| crystal | space group | case | theory | WF [eV] | observed |
|---|---|---|---|---|---|
| Sc7Se6S | R-3 | (12-32) surface | DFT (r2SCAN) | 2.98 | - |
| Na4Au2O | I4/mmm | (101) surface | DFT (r2SCAN) | 2.50 | - |
| Cr2C | Pbcn | (110) surface | DFT (r2SCAN) | 3.71 | - |
| MAX-phase V2GaC | - | (10-10) face | DFT (r2SCAN) | 4.31 | - |
| Pt6Si5 | P21/m, no. 11 | (1 0 3) face | DFT (r2SCAN) | 4.85 | - |
| CoIr2SeS3 | R-3m, no. 166 | (0001) face | r2SCAN+rVV10 | 5.26 | - |
| Ta3B4 | Immm, no. 71 | (1 0 1) face | DFT (r2SCAN) | 4.34 | - |
| AcPb3 | Pm-3m | (221) surface | DFT (r2SCAN) | 3.37 | - |
| LuB12 | Fm-3m, no. 225 | (3 3 1) face | DFT (r2SCAN) | 4.05 | LuB12 (phase not stated): work function = 4.3 eV (compact sample, effective value at 1900 K, thermionic emission) |
| ErHf3Ru4 | Im-3m, no. 229 | (1 0 0) face | DFT (r2SCAN) | 3.73 | - |
| Re2Os | P63/mmc, no. 194 | (10-10) face | r2SCAN+rVV10 | 5.16 | - |
| V3W | Fm-3m, no. 225 | (2 1 1) face | DFT (r2SCAN) | 4.07 | - |
| LiIn2Ga4 | Fmmm | (120) surface | DFT (r2SCAN) | 3.98 | - |
| Cu6AgZn6 | I4/mmm, no. 139 | (1 1 0) face | DFT (r2SCAN) | 4.76 | - |
| Ba3Au4Al4 | Immm | (101) surface | DFT (r2SCAN) | 3.26 | - |
| SmBi3 | Pm-3m | (100) surface | r2SCAN+rVV10 | 4.31 | - |